Relaxed structures from a DFT study of these cases:
- tris(methylcyclopentadienyl)yttrium adsorbed on a full inhibitor layer of butanethiol (bound by BuSH + OH* → C4H9S* + H2O; 3.3 per nm²) on amorphous HfO2 with 6.7 OH per nm²
- the reaction [C4H9S]* + Y(MeCp)3 → MeCp* + [C4H9S]Y(MeCp)2 (Y(MeCp)3 = tris(methylcyclopentadienyl)yttrium) at a full inhibitor layer of butanethiol (bound by BuSH + OH* → C4H9S* + H2O; 3.3 per nm²) on amorphous HfO2 with 6.7 OH per nm²
- the reaction O-H* + Y(MeCp)3 → O-Y(MeCp)2* + MeCpH (Y(MeCp)3 = tris(methylcyclopentadienyl)yttrium) at a full inhibitor layer of butanethiol (bound by BuSH + OH* → C4H9S* + H2O; 3.3 per nm²) on amorphous HfO2 with 6.7 OH per nm²
- tris(methylcyclopentadienyl)yttrium adsorbed on a full inhibitor layer of butanethiol (bound by BuSH + OH* → C4H9S* + H2O; 3.3 per nm²), less one molecule per cell, on amorphous HfO2 with 6.7 OH per nm²
- the reaction O-H* + Y(MeCp)3 → O-Y(MeCp)2* + MeCpH (Y(MeCp)3 = tris(methylcyclopentadienyl)yttrium) at a full inhibitor layer of butanethiol (bound by BuSH + OH* → C4H9S* + H2O; 3.3 per nm²), less one molecule per cell, on amorphous HfO2 with 6.7 OH per nm²
- the reaction [C4H9S]* + Y(MeCp)3 → MeCp* + [C4H9S]Y(MeCp)2 (Y(MeCp)3 = tris(methylcyclopentadienyl)yttrium) at a full inhibitor layer of butanethiol (bound by BuSH + OH* → C4H9S* + H2O; 3.3 per nm²), less one molecule per cell, on amorphous HfO2 with 6.7 OH per nm²

They can include metastable forms and reference structures, such as a clean host or a free molecule. Learned potentials proposed many of the starting structures, and made any amorphous part.

A slab (C34H67Hf28O59S4Y), relaxed in r2SCAN+rVV10 with the first 49 atoms held:
193
Lattice="11.0452 0 0 -0.3012 10.8186 0 0 0 35" pbc="T T F"
H 3.936 6.808 6
O 4.147 7.473 6.655
H 0.503 1.544 7.021
H 2.618 3.776 7.005
O 1.034 0.885 7.479
O 1.971 3.436 7.627
H 6.892 8.544 7.691
O 1.544 9.102 7.869
O 9.528 8.735 8.066
Hf 3.057 7.979 8.209
H 4.377 10.627 8.22
O 2.018 6.307 8.3
O 4.565 9.685 8.311
O 6.901 8.257 8.61
Hf -0.088 9.996 8.559
O 10.165 4.413 8.75
Hf 2.333 1.742 8.914
O 4.261 1.958 8.916
Hf 1.026 4.792 8.981
H 6.879 6.044 8.958
O 9.872 0.572 9.287
O 6.962 5.309 9.578
O 7.571 2.533 9.751
Hf 8.725 8.243 9.782
O 1.72 0.124 9.932
Hf 5.617 9.168 10.042
O 1.548 3.061 10.13
Hf 8.717 4.309 10.109
O 3.958 7.954 10.117
Hf 5.618 2.347 10.356
O 9.403 6.454 10.389
O 10.53 9.066 10.431
O 5.564 0.263 10.567
Hf 8.797 1.012 10.78
O 7.66 9.826 10.836
O 0.983 5.385 10.872
O 5.046 4.194 10.951
O 6.887 7.56 10.973
O 9.74 2.813 11.216
Hf 6.206 5.764 11.69
O 1.466 8.172 11.661
Hf 0.733 10.249 11.7
Hf -0.152 6.857 11.828
Hf 0.517 3.438 11.92
O 7.726 4.499 11.956
O 4.279 2.079 12.061
O 6.846 1.814 12.203
Hf 3.387 7.977 12.179
O 5.192 9.052 12.168
O 9.97 0.191 12.26
O 1.008 1.501 12.361
O 4.181 6.153 12.361
O 10.28 5.031 12.613
O 2.802 10.185 12.591
Hf 5.138 0.318 12.68
Hf 7.377 8.713 12.74
Hf 4.022 3.962 12.8
O 9.396 8.121 12.795
O 2.037 4.133 13.186
O 6.832 6.865 13.403
O 6.663 10.449 13.544
Hf 7.384 3.188 13.589
O 5.776 4.391 13.604
O 0.424 9.897 13.71
O 0.389 6.848 13.909
Hf 10.78 1.071 13.994
O 8.842 1.796 14.281
O -0.027 3.14 14.264
O 3.037 8.063 14.264
O 3.79 2.778 14.528
O 4.425 0.169 14.637
Hf 10.272 5.124 14.598
Hf 10.127 8.608 14.741
Hf 2.229 10.088 14.735
O 8.263 4.745 14.818
O 7.893 8.699 14.92
O 6.465 1.938 15.029
O 1.575 1.16 15.062
Hf 1.932 3.322 15.144
H 4.868 7.447 15.106
Hf 7.883 0.263 15.157
Hf 7.493 6.65 15.282
O 3.287 5.221 15.43
Hf 1.879 6.825 15.411
O 9.574 10.535 15.353
O 9.511 6.83 15.608
O 0.817 5.029 15.845
O 5.449 7.053 15.782
O 0.908 8.599 15.821
Hf 4.645 1.722 15.988
H 6.325 3.662 16.629
O 5.374 3.645 16.792
O 2.898 2.675 16.93
Hf 4.494 5.554 16.948
H 8.976 3.941 17.129
O 2.994 7.087 17.183
S 3.151 10.394 17.195
S 6.792 0.573 17.433
H 1.315 0.565 17.504
H 0.001 2.445 17.535
H 3.099 7.985 17.542
H 2.943 3.282 17.701
H 5.679 9.151 17.727
S 6.935 6.14 17.819
C 9.079 4.333 18.15
H 9.73 5.212 18.089
H 0.836 8.898 18.085
C 1.988 0.042 18.182
C 6.277 9.819 18.349
C 0.062 2.908 18.528
H 0.697 3.794 18.451
H 7.264 9.37 18.478
H 7.026 3.885 18.65
H 10.102 10.602 18.591
C 7.719 4.728 18.684
C 0.984 9.681 18.831
H 2.329 0.763 18.928
C 9.724 3.272 19.033
H 9.081 2.384 19.064
H 5.016 3.026 19.121
H 9.656 8.194 19.115
H 0.56 2.196 19.185
S 3.473 4.903 19.156
C 10.669 10.1 19.385
H 4.691 10.656 19.513
H 1.606 9.261 19.631
H 7.802 5.033 19.728
H 4.616 8.146 19.688
C 5.596 10.062 19.682
C 4.367 3.469 19.881
C 9.864 8.922 19.906
H 3.608 2.723 20.137
H 9.785 3.648 20.06
H 0.061 0.022 20.181
H 8.907 9.235 20.328
H 6.244 10.67 20.322
C 5.214 8.759 20.374
H 6.113 8.168 20.581
H 7.999 6.973 20.722
H 10.439 8.375 20.667
H 6.684 2.334 20.817
H 5.833 4.676 20.895
C 5.173 3.831 21.118
H 10.196 5.584 21.428
H 1.461 7.644 21.399
H 3.516 9.563 21.44
C 5.997 2.647 21.614
C 8.234 6.612 21.714
C 4.427 8.999 21.653
H 5.335 1.79 21.793
H 9.676 0.446 21.856
H 4.497 4.179 21.907
C 9.39 5.878 22.084
H 4.122 8.063 22.123
H 7.148 9.772 22.068
C 1.255 7.85 22.44
H 5.001 9.579 22.381
H 1.288 10.083 22.554
H 7.477 3.798 22.698
C 9.013 10.784 22.754
C 6.788 2.969 22.874
C 7.441 6.788 22.865
H 6.496 7.31 22.908
C 7.831 10.011 22.867
C 1.178 9.129 23.05
H 7.368 2.108 23.212
Y 9.75 8.231 23.223
H 1.1 5.811 23.292
C 1.092 6.88 23.444
C 9.304 5.624 23.469
H 6.117 3.265 23.686
C 9.904 0.042 24.029
C 8.107 6.2 23.965
H 10.009 5.059 24.06
C 7.709 9.607 24.213
H 10.821 0.561 24.27
C 0.959 8.929 24.429
H 6.904 9.022 24.632
C 0.88 7.535 24.679
C 8.818 10.115 24.938
H 0.877 9.7 25.18
C 7.586 6.07 25.361
H 7.075 5.112 25.496
H 6.869 6.857 25.6
H 0.3 5.885 25.935
C 0.728 6.886 26.019
H 8.391 6.11 26.101
C 9.036 9.982 26.413
H 1.697 6.781 26.517
H 0.088 7.47 26.685
H 10.094 10.055 26.674
H 8.66 9.029 26.792
H 8.513 10.773 26.96

A slab (C34H67Hf28O59S4Y), relaxed in r2SCAN+rVV10 with the first 49 atoms held:
193
Lattice="11.0452 0 0 -0.3012 10.8186 0 0 0 35" pbc="T T F"
H 3.936 6.808 6
O 4.147 7.473 6.655
H 0.503 1.544 7.021
H 2.618 3.776 7.005
O 1.034 0.885 7.479
O 1.971 3.436 7.627
H 6.892 8.544 7.691
O 1.544 9.102 7.87
O 9.528 8.735 8.066
Hf 3.057 7.979 8.209
H 4.377 10.627 8.22
O 2.018 6.307 8.3
O 4.565 9.685 8.311
O 6.901 8.257 8.61
Hf -0.088 9.996 8.559
O 10.165 4.413 8.75
Hf 2.333 1.742 8.914
O 4.261 1.958 8.916
Hf 1.026 4.792 8.981
H 6.879 6.044 8.958
O 9.872 0.572 9.287
O 6.962 5.309 9.578
O 7.571 2.533 9.751
Hf 8.725 8.243 9.782
O 1.72 0.124 9.932
Hf 5.617 9.168 10.042
O 1.548 3.061 10.13
Hf 8.717 4.309 10.109
O 3.958 7.954 10.117
Hf 5.618 2.347 10.356
O 9.403 6.454 10.389
O 10.53 9.066 10.431
O 5.564 0.263 10.567
Hf 8.797 1.012 10.78
O 7.66 9.826 10.836
O 0.983 5.385 10.872
O 5.046 4.194 10.951
O 6.887 7.56 10.973
O 9.74 2.813 11.216
Hf 6.206 5.764 11.69
O 1.466 8.172 11.661
Hf 0.733 10.249 11.7
Hf -0.152 6.857 11.828
Hf 0.517 3.438 11.92
O 7.726 4.499 11.956
O 4.279 2.079 12.061
O 6.846 1.814 12.203
Hf 3.387 7.977 12.179
O 5.192 9.052 12.168
O 9.965 0.188 12.263
O 1.003 1.499 12.356
O 4.178 6.151 12.358
O 10.278 5.031 12.606
O 2.803 10.185 12.59
Hf 5.13 0.316 12.681
Hf 7.377 8.717 12.736
Hf 4.023 3.962 12.803
O 9.397 8.118 12.797
O 2.039 4.134 13.184
O 6.821 6.871 13.397
O 6.658 10.449 13.543
Hf 7.379 3.182 13.596
O 5.775 4.391 13.614
O 0.427 9.898 13.711
O 0.4 6.841 13.904
Hf 10.776 1.072 13.992
O 8.837 1.797 14.29
O -0.029 3.141 14.258
O 3.042 8.066 14.267
O 3.785 2.765 14.53
O 4.421 0.151 14.646
Hf 10.278 5.124 14.588
Hf 10.133 8.612 14.739
Hf 2.229 10.078 14.743
O 8.278 4.742 14.814
O 7.898 8.707 14.915
O 1.576 1.166 15.049
O 6.456 1.928 15.045
Hf 1.929 3.319 15.141
Hf 7.877 0.257 15.159
H 4.889 7.536 15.183
Hf 7.507 6.661 15.267
O 3.298 5.216 15.416
Hf 1.888 6.816 15.407
O 9.576 10.536 15.354
O 9.521 6.832 15.597
O 5.479 7.1 15.826
O 0.914 8.592 15.817
O 0.815 5.02 15.854
Hf 4.618 1.704 15.995
H 6.296 3.587 16.674
O 5.339 3.605 16.79
O 2.862 2.696 16.943
Hf 4.539 5.545 16.913
H 8.088 3.853 17.148
O 3.005 7.059 17.169
S 3.055 10.434 17.244
H 1.109 0.447 17.29
S 6.754 0.485 17.425
H 3.065 7.923 17.607
H 2.966 3.291 17.715
S 7.058 5.957 17.732
H 5.594 9.075 17.695
H 10.142 2.799 17.964
H 9.915 5.31 18.028
C 1.776 0.067 18.065
C 7.965 4.407 18.086
H 0.779 8.862 18.125
H 7.292 9.186 18.18
C 6.316 9.672 18.255
H 9.89 10.431 18.419
H 2 0.895 18.736
C 9.331 4.659 18.689
H 7.346 3.812 18.761
H 0.995 4.24 18.75
C 0.837 9.719 18.799
C 10.081 3.351 18.913
H 5.284 3.175 19.16
S 3.664 4.986 19.18
H 9.623 8.07 19.158
C 10.471 10.064 19.274
C 0.433 3.614 19.444
H 1.001 2.692 19.589
H 9.513 2.711 19.599
H 9.222 5.194 19.639
H 1.457 9.42 19.651
C 5.891 9.807 19.705
H 4.942 10.353 19.745
H 5.017 7.838 19.796
C 4.721 3.692 19.94
C 9.766 8.866 19.896
H 10.81 0.077 19.99
H 6.683 7.9 20.315
H 8.784 9.136 20.292
H 6.624 10.413 20.251
H 4.043 2.967 20.397
H 0.399 4.147 20.398
C 5.733 8.442 20.367
H 6.296 5.021 20.56
H 3.452 0.606 20.667
H 10.351 8.446 20.719
H 7.098 2.662 20.91
H 1.762 0.93 21.035
C 5.647 4.256 21.004
C 2.705 0.592 21.469
C 6.485 3.168 21.669
H 5.046 4.764 21.765
C 5.267 8.545 21.812
H 2.279 10.365 21.765
H 0.065 2.329 21.905
H 4.279 9.009 21.866
H 5.815 2.407 22.084
H 2.249 3.434 22.127
H 8.907 0.136 22.238
H 5.199 7.56 22.277
H 8.071 4.471 22.379
H 5.953 9.156 22.405
H 10.224 10.303 22.42
C 3.118 1.449 22.622
C 2.837 2.824 22.797
C 7.375 3.723 22.772
C 10.8 2.329 22.94
C 9.409 10.789 22.964
H 7.97 2.944 23.25
H 6.77 4.206 23.544
C 10.132 1.26 23.595
H 0.358 4.351 23.647
C 3.92 1.04 23.719
H 9.036 10.083 23.707
C 10.938 3.397 23.849
H 4.322 0.047 23.859
H 1.186 8.664 23.904
C 3.418 3.248 24.01
H 2.908 8.826 24.258
H 3.379 4.249 24.417
C 4.102 2.144 24.576
C 1.921 8.719 24.711
Y 1.517 1.501 24.752
C 9.851 1.689 24.908
C 10.368 2.993 25.08
H 1.903 7.751 25.221
H 4.67 2.153 25.495
H 9.35 1.1 25.662
C 1.622 9.831 25.668
H 10.443 9.804 25.766
H 10.295 3.592 25.977
C 0.331 10.231 26.104
H 3.633 10.549 26.268
C 2.561 10.609 26.378
C 0.781 0.437 27.061
C 2.165 0.686 27.217
H -0.017 0.95 27.578
H 2.611 1.406 27.89

A slab (C34H67Hf28O59S4Y), relaxed in r2SCAN+rVV10 with the first 49 atoms held:
193
Lattice="11.0452 0 0 -0.3012 10.8186 0 0 0 35" pbc="T T F"
H 3.936 6.808 6
O 4.147 7.473 6.655
H 0.503 1.544 7.021
H 2.618 3.776 7.005
O 1.034 0.885 7.479
O 1.971 3.436 7.627
H 6.892 8.544 7.691
O 1.544 9.102 7.869
O 9.528 8.735 8.066
Hf 3.057 7.979 8.209
H 4.377 10.627 8.22
O 2.018 6.307 8.3
O 4.565 9.685 8.311
O 6.901 8.257 8.61
Hf -0.088 9.996 8.559
O 10.165 4.413 8.75
Hf 2.333 1.742 8.914
O 4.261 1.958 8.916
Hf 1.026 4.792 8.981
H 6.879 6.044 8.958
O 9.872 0.572 9.287
O 6.962 5.309 9.578
O 7.571 2.533 9.751
Hf 8.725 8.243 9.782
O 1.72 0.124 9.932
Hf 5.617 9.168 10.042
O 1.548 3.061 10.13
Hf 8.717 4.309 10.109
O 3.958 7.954 10.117
Hf 5.618 2.347 10.356
O 9.403 6.454 10.389
O 10.53 9.066 10.431
O 5.564 0.263 10.567
Hf 8.797 1.012 10.78
O 7.66 9.826 10.836
O 0.983 5.385 10.872
O 5.046 4.194 10.951
O 6.887 7.56 10.973
O 9.74 2.813 11.216
Hf 6.206 5.764 11.69
O 1.466 8.172 11.661
Hf 0.733 10.249 11.7
Hf -0.152 6.857 11.828
Hf 0.517 3.438 11.92
O 7.726 4.499 11.956
O 4.279 2.079 12.061
O 6.846 1.814 12.203
Hf 3.387 7.977 12.179
O 5.192 9.052 12.168
O 9.967 0.188 12.262
O 1.006 1.501 12.361
O 4.179 6.152 12.356
O 10.277 5.032 12.609
O 2.801 10.186 12.593
Hf 5.128 0.316 12.686
Hf 7.375 8.715 12.736
Hf 4.024 3.962 12.8
O 9.395 8.119 12.795
O 2.039 4.136 13.18
O 6.825 6.869 13.398
O 6.658 10.446 13.542
Hf 7.379 3.18 13.596
O 5.776 4.389 13.61
O 0.426 9.897 13.711
O 0.395 6.848 13.904
Hf 10.775 1.071 13.994
O 8.838 1.79 14.288
O -0.03 3.141 14.256
O 3.047 8.068 14.269
O 3.787 2.766 14.522
Hf 10.274 5.125 14.59
O 4.412 0.152 14.652
Hf 10.13 8.607 14.736
O 8.271 4.738 14.831
Hf 2.221 10.086 14.751
O 7.898 8.704 14.915
O 6.452 1.913 15.026
O 1.57 1.163 15.061
Hf 1.931 3.32 15.131
H 4.867 7.499 15.139
Hf 7.882 0.247 15.159
Hf 7.498 6.661 15.274
O 3.305 5.223 15.408
Hf 1.887 6.822 15.404
O 9.579 10.53 15.354
O 9.517 6.83 15.602
O 0.829 5.029 15.829
O 5.455 7.08 15.796
O 0.917 8.592 15.816
Hf 4.629 1.713 15.991
H 6.343 3.611 16.671
O 5.384 3.628 16.774
O 2.894 2.715 16.918
Hf 4.527 5.54 16.91
O 2.991 7.046 17.193
S 3.058 10.457 17.266
S 6.767 0.56 17.408
H 8.426 4.182 17.357
H 1.337 0.882 17.465
H 3.071 7.933 17.582
H 10.372 2.993 17.667
H 2.957 3.294 17.714
S 7.007 6.078 17.762
H 0.388 9.314 17.875
C 1.876 0.247 18.166
H 0.456 4.241 18.216
H 7.262 9.247 18.181
C 7.997 4.62 18.263
H 5.516 9.425 18.434
C 10.902 3.389 18.543
C 6.481 9.928 18.53
H 10.297 0.474 18.646
H 7.312 3.889 18.7
C 0.661 9.975 18.699
H 9.707 5.788 18.835
H 0.544 2.613 18.88
H 2.256 0.885 18.967
H 5.214 3.021 19.11
S 3.597 4.831 19.152
C 9.075 5.002 19.262
C 10.443 10.567 19.336
H 1.188 9.365 19.44
H 9.696 9.775 19.457
C 9.944 3.807 19.651
H 9.305 2.964 19.942
C 4.654 3.527 19.901
H 7.94 0.178 19.98
H 2.866 8.215 19.984
C 6.741 10.368 19.959
H 8.603 5.435 20.149
H 1.483 6.235 20.25
H 6.212 0.179 20.297
H 3.977 2.79 20.347
H 10.509 8.01 20.341
H 10.523 4.085 20.536
H 6.189 4.894 20.543
H 7.683 8.515 20.542
H 0.701 1.194 20.627
C 11 0.398 20.689
H 7.103 2.554 20.675
C 6.912 9.199 20.923
C 5.602 4.068 20.963
C 3.232 8.39 20.985
H 5.982 8.625 20.972
H 10.093 0.836 21.113
C 0.795 6.384 21.068
C 10.792 7.328 21.129
H 3.002 10.597 21.249
H 0.022 10.474 21.407
C 6.53 2.985 21.504
H 3.826 6.355 21.615
C 3.301 9.637 21.652
H 5.025 4.497 21.789
H 5.926 2.162 21.908
H 2.571 4.467 21.948
C 3.737 7.404 21.853
H 8.115 4.306 22.191
C 0.814 5.656 22.277
C 7.297 9.694 22.311
H 8.281 10.171 22.294
H 1.147 3.545 22.419
C 10.123 7.16 22.365
C 7.481 3.503 22.576
C 1.688 4.482 22.59
H 9.27 7.729 22.704
H 6.573 10.429 22.672
H 8.136 2.71 22.945
C 3.883 9.411 22.92
H 1.52 1.171 23.007
Y 1.455 8.19 22.978
H 7.328 8.882 23.04
C 10.789 6.142 23.079
C 4.137 8.029 23.063
H 6.926 3.903 23.43
H 2.016 4.469 23.633
H 4.089 10.164 23.665
H 10.078 10.335 23.785
C 1.889 0.952 24.012
H 2.976 1.046 23.997
H 10.523 5.769 24.059
H 5.882 7.272 24.062
C 4.801 7.348 24.22
C -0.151 9.866 24.318
H 4.429 6.329 24.353
C 1.15 10.421 24.485
H 1.503 1.736 24.671
C -0.22 8.658 25.039
H 9.966 8.011 25.111
H 4.645 7.89 25.155
C 1.881 9.521 25.287
C 1.048 8.42 25.609
H 2.901 9.656 25.615
H 1.319 7.58 26.235

A slab (C16H46Hf28O59S4), relaxed in r2SCAN+rVV10 with the first 49 atoms held:
153
Lattice="11.0452 0 0 -0.3012 10.8186 0 0 0 30" pbc="T T F"
H 3.936 6.808 6
O 4.147 7.473 6.655
H 0.503 1.544 7.021
H 2.618 3.776 7.005
O 1.034 0.885 7.479
O 1.971 3.436 7.627
H 6.892 8.544 7.691
O 1.544 9.102 7.87
O 9.528 8.735 8.066
Hf 3.057 7.979 8.209
H 4.377 10.627 8.22
O 2.018 6.307 8.3
O 4.565 9.685 8.312
O 6.901 8.257 8.61
Hf -0.088 9.996 8.559
O 10.165 4.413 8.75
Hf 2.333 1.742 8.914
O 4.261 1.958 8.916
Hf 1.026 4.792 8.981
H 6.879 6.044 8.958
O 9.872 0.572 9.287
O 6.962 5.309 9.578
O 7.571 2.533 9.751
Hf 8.725 8.243 9.782
O 1.72 0.124 9.932
Hf 5.617 9.168 10.042
O 1.548 3.061 10.13
Hf 8.717 4.309 10.109
O 3.958 7.954 10.117
Hf 5.618 2.347 10.356
O 9.403 6.454 10.389
O 10.53 9.066 10.431
O 5.564 0.263 10.567
Hf 8.797 1.012 10.78
O 7.66 9.826 10.836
O 0.983 5.385 10.872
O 5.046 4.194 10.951
O 6.887 7.56 10.973
O 9.74 2.813 11.216
Hf 6.206 5.764 11.69
O 1.466 8.172 11.661
Hf 0.733 10.249 11.7
Hf -0.152 6.857 11.828
Hf 0.517 3.438 11.92
O 7.726 4.499 11.956
O 4.279 2.079 12.061
O 6.846 1.814 12.203
Hf 3.387 7.977 12.179
O 5.192 9.052 12.168
O 9.967 0.188 12.262
O 1.006 1.5 12.36
O 4.177 6.15 12.357
O 10.279 5.032 12.608
O 2.801 10.185 12.593
Hf 5.132 0.317 12.682
Hf 7.376 8.715 12.737
Hf 4.023 3.963 12.801
O 9.394 8.116 12.797
O 2.039 4.131 13.183
O 6.82 6.87 13.399
O 6.659 10.447 13.544
Hf 7.379 3.183 13.598
O 5.775 4.391 13.611
O 0.425 9.894 13.711
O 0.393 6.85 13.905
Hf 10.776 1.07 13.993
O 8.838 1.795 14.287
O -0.03 3.139 14.259
O 3.045 8.066 14.265
O 3.787 2.769 14.53
O 4.42 0.155 14.644
Hf 10.276 5.125 14.589
Hf 10.132 8.607 14.74
Hf 2.227 10.083 14.744
O 8.274 4.739 14.824
O 7.897 8.702 14.917
O 6.456 1.925 15.038
O 1.573 1.157 15.059
Hf 1.928 3.312 15.137
Hf 7.883 0.256 15.158
H 4.876 7.51 15.169
Hf 7.497 6.659 15.272
O 3.304 5.216 15.419
Hf 1.888 6.824 15.405
O 9.576 10.533 15.352
O 9.516 6.828 15.604
O 0.829 5.032 15.829
O 5.464 7.079 15.817
O 0.916 8.594 15.821
Hf 4.627 1.71 15.992
H 6.318 3.6 16.739
O 5.357 3.61 16.817
O 2.872 2.68 16.928
Hf 4.515 5.537 16.925
O 3.004 7.066 17.171
S 3.123 10.413 17.236
H 8.318 4.065 17.297
S 6.796 0.545 17.426
H 1.22 0.48 17.485
H 10.042 2.666 17.53
H 3.09 7.947 17.57
H 2.925 3.279 17.706
H 0.331 3.796 17.832
S 7.019 6.034 17.76
H 7.286 9.17 17.996
C 1.922 0.035 18.193
C 7.994 4.554 18.219
H 0.852 8.863 18.16
H 5.537 9.317 18.219
C 10.728 3.049 18.294
C 6.495 9.809 18.396
H 0.308 2.214 18.609
H 9.829 5.621 18.567
H 7.325 3.871 18.748
H 10.056 10.481 18.757
H 2.222 0.811 18.897
C 0.994 9.657 18.895
H 4.955 2.967 19.116
S 3.481 4.897 19.139
C 9.185 4.909 19.095
C 9.992 3.667 19.477
C 10.684 10.007 19.522
H 1.672 9.273 19.665
H 10.177 9.078 19.802
H 9.329 2.927 19.941
C 4.476 3.556 19.903
C 6.721 10.07 19.874
H 8.82 5.418 19.992
H 7.65 10.637 20.003
H 10.726 3.949 20.238
H 7.574 8.132 20.243
H 5.915 10.703 20.26
H 3.768 2.902 20.42
H 6.145 4.821 20.39
H 0.542 1.034 20.523
H 6.88 2.43 20.576
H 5.857 8.221 20.562
C 0.04 0.09 20.748
C 6.796 8.773 20.674
C 5.52 4.068 20.884
H 10.097 0.336 21.144
C 6.395 2.937 21.419
H 0.303 10.417 21.544
H 5.023 4.585 21.711
H 5.76 2.181 21.895
H 8.099 4.169 21.949
C 7.086 9.022 22.147
H 8.041 9.536 22.274
C 7.447 3.421 22.407
H 6.311 9.643 22.601
H 7.134 8.088 22.708
H 8.078 2.6 22.755
H 6.982 3.88 23.282

A slab (C16H46Hf28O59S4), relaxed in r2SCAN+rVV10 with the first 49 atoms held:
153
Lattice="11.0452 0 0 -0.3012 10.8186 0 0 0 30" pbc="T T F"
H 3.936 6.808 6
O 4.147 7.473 6.655
H 0.503 1.544 7.021
H 2.618 3.776 7.005
O 1.034 0.885 7.479
O 1.971 3.436 7.627
H 6.892 8.544 7.691
O 1.544 9.102 7.87
O 9.528 8.735 8.066
Hf 3.057 7.979 8.209
H 4.377 10.627 8.22
O 2.018 6.307 8.3
O 4.565 9.685 8.312
O 6.901 8.257 8.61
Hf -0.088 9.996 8.559
O 10.165 4.413 8.75
Hf 2.333 1.742 8.914
O 4.261 1.958 8.916
Hf 1.026 4.792 8.981
H 6.879 6.044 8.958
O 9.872 0.572 9.287
O 6.962 5.309 9.578
O 7.571 2.533 9.751
Hf 8.725 8.243 9.782
O 1.72 0.124 9.932
Hf 5.617 9.168 10.042
O 1.548 3.061 10.13
Hf 8.717 4.309 10.109
O 3.958 7.954 10.117
Hf 5.618 2.347 10.356
O 9.403 6.454 10.389
O 10.53 9.066 10.431
O 5.564 0.263 10.567
Hf 8.797 1.012 10.78
O 7.66 9.826 10.836
O 0.983 5.385 10.872
O 5.046 4.194 10.951
O 6.887 7.56 10.973
O 9.74 2.813 11.216
Hf 6.206 5.764 11.69
O 1.466 8.172 11.661
Hf 0.733 10.249 11.7
Hf -0.152 6.857 11.828
Hf 0.517 3.438 11.92
O 7.726 4.499 11.956
O 4.279 2.079 12.061
O 6.846 1.814 12.203
Hf 3.387 7.977 12.179
O 5.192 9.052 12.168
O 9.967 0.189 12.261
O 1.007 1.499 12.359
O 4.179 6.152 12.359
O 10.28 5.03 12.612
O 2.804 10.185 12.594
Hf 5.136 0.317 12.682
Hf 7.378 8.716 12.739
Hf 4.023 3.961 12.801
O 9.397 8.121 12.796
O 2.039 4.128 13.186
O 6.833 6.868 13.396
O 6.661 10.45 13.547
Hf 7.383 3.188 13.591
O 5.776 4.392 13.606
O 0.424 9.896 13.711
O 0.39 6.846 13.907
Hf 10.779 1.07 13.992
O 8.841 1.797 14.284
O -0.028 3.139 14.261
O 3.037 8.06 14.262
O 3.795 2.777 14.534
O 4.425 0.168 14.644
Hf 10.273 5.123 14.595
Hf 10.127 8.609 14.741
Hf 2.23 10.087 14.74
O 8.265 4.745 14.818
O 7.893 8.699 14.917
O 6.465 1.939 15.036
O 1.575 1.159 15.061
Hf 1.93 3.315 15.143
H 4.859 7.41 15.066
Hf 7.881 0.265 15.16
Hf 7.494 6.653 15.274
O 3.285 5.214 15.424
Hf 1.878 6.824 15.408
O 9.573 10.535 15.353
O 9.513 6.829 15.606
O 5.44 7.028 15.75
O 0.818 5.025 15.844
O 0.909 8.597 15.82
Hf 4.645 1.72 15.995
H 6.341 3.649 16.691
O 5.385 3.637 16.826
O 2.896 2.672 16.93
Hf 4.492 5.544 16.936
H 8.754 3.865 17.163
O 3 7.077 17.176
S 3.142 10.388 17.208
S 6.793 0.567 17.441
H 1.244 0.443 17.499
H 10.784 2.303 17.471
H 3.105 7.971 17.545
H 2.938 3.276 17.705
H 5.671 9.149 17.737
S 6.911 6.219 17.803
H 9.708 5.16 17.884
C 9.01 4.347 18.116
H 0.933 8.775 18.105
H 0.627 3.632 18.247
C 1.646 10.79 18.186
C 6.31 9.796 18.339
C -0.071 2.811 18.426
H 7.299 9.338 18.4
H 10.075 10.334 18.592
C 7.758 4.909 18.756
C 1.02 9.57 18.846
H 2.244 0.721 18.922
H 7.029 4.116 18.936
C 9.682 3.33 19.028
H 0.418 2.092 19.081
H 5.005 3.025 19.13
S 3.449 4.889 19.144
H 9.826 7.901 19.073
H 8.991 2.5 19.217
C 10.669 9.872 19.391
H 1.667 9.198 19.649
H 4.806 10.61 19.629
H 7.998 5.359 19.723
H 4.669 8.12 19.742
C 5.713 10 19.719
C 4.374 3.489 19.892
C 9.963 8.617 19.889
H 9.891 3.797 19.997
H 3.633 2.746 20.202
H 10.73 10.614 20.196
H 8.977 8.845 20.302
H 6.412 10.568 20.344
C 5.364 8.673 20.384
H 6.262 8.048 20.453
H 6.718 2.414 20.739
H 10.546 8.12 20.67
H 5.835 4.771 20.803
C 5.217 3.912 21.085
C 6.107 2.774 21.575
H 3.843 9.471 21.704
C 4.748 8.86 21.763
H 5.481 1.925 21.875
H 4.566 4.26 21.893
H 4.474 7.902 22.208
H 7.671 4.005 22.43
H 5.442 9.363 22.441
C 7.01 3.188 22.728
H 7.636 2.361 23.066
H 6.424 3.534 23.583
